compound  symmetry  system  functional  result
arsenopyrite-type IrN<sub>2</sub>  -  +1.2% biaxial strain in the (010) plane  HSE  maximum distance from N to its first-shell neighbors 1.420 Å; out-of-plane strain ε<sub>⊥</sub> for the (010) orientation -0.330 %
LaTiNi2Zn  I-4m2  -  SevenNet-l3i5 (machine-learned potential)  single-crystal elastic constant C44 19.91 GPa; Voigt-Reuss-Hill Poisson ratio ν<sub>VRH</sub> 0.416; longitudinal sound speed in the polycrystalline material 4.422 km s⁻¹; v<sub>t</sub> (polycrystal) 1.675 km s⁻¹; Debye temperature (elastic) 217.6 K